First-principles data

## Pd-Cu-Al compound PdCu2Al4 (space group I4/mmm)
r2SCAN results
reflectivity (450 nm): 63 %
reflectivity (550 nm): 63 %
reflectivity (633 nm): 59 %
reflectivity (650 nm): 58 %

## Ca-Rh-Pd-Ga compound Ca2Rh3PdGa4 (space group P-4m2)
r2SCAN results
reflectivity (450 nm): 55 %
reflectivity (550 nm): 61 %
reflectivity (633 nm): 64 %
reflectivity (650 nm): 65 %

## Zr-Fe-Rh compound Zr2FeRh (space group P4/mmm)
r2SCAN results
reflectivity (450 nm): 51 %
reflectivity (550 nm): 54 %
reflectivity (633 nm): 61 %
reflectivity (650 nm): 61 %

## Ba-Pd-Pt-Sn compound BaPdPtSn2 (space group I-4m2)
r2SCAN results
reflectivity (450 nm): 39 %
reflectivity (550 nm): 35 %
reflectivity (633 nm): 53 %
reflectivity (650 nm): 55 %

## Sc-Zr-Zn compound ScZr2Zn (space group Cm)
r2SCAN results
reflectivity (450 nm): 56 %
reflectivity (550 nm): 57 %
reflectivity (633 nm): 56 %
reflectivity (650 nm): 57 %

## Dy2Rh3Si5 (space group Ibam)
r2SCAN results
reflectivity (450 nm): 40 %
reflectivity (550 nm): 41 %
reflectivity (633 nm): 45 %
reflectivity (650 nm): 46 %

## Ti-Cr-Co compound TiCrCo (space group Imma)
r2SCAN results
reflectivity (450 nm): 59 %
reflectivity (550 nm): 59 %
reflectivity (633 nm): 61 %
reflectivity (650 nm): 61 %

## calcium thallium lead nitride (Ca4TlPbN2) (space group Amm2)
r2SCAN results
reflectivity (450 nm): 39 %
reflectivity (550 nm): 48 %
reflectivity (633 nm): 53 %
reflectivity (650 nm): 54 %

## Ca3Al4Si2 (space group C2/m)
r2SCAN results
reflectivity (450 nm): 43 %
reflectivity (550 nm): 46 %
reflectivity (633 nm): 45 %
reflectivity (650 nm): 45 %

## ordered Zr0.5Ti0.5Al (space group P4/mmm)
r2SCAN results
reflectivity (450 nm): 48 %
reflectivity (550 nm): 47 %
reflectivity (633 nm): 51 %
reflectivity (650 nm): 51 %

## Pd-Cu-Sn compound Pd2CuSn (space group Pmmn)
r2SCAN results
reflectivity (450 nm): 41 %
reflectivity (550 nm): 47 %
reflectivity (633 nm): 54 %
reflectivity (650 nm): 56 %

## LaRhPdIn (space group P-6m2)
r2SCAN results
reflectivity (450 nm): 52 %
reflectivity (550 nm): 49 %
reflectivity (633 nm): 50 %
reflectivity (650 nm): 51 %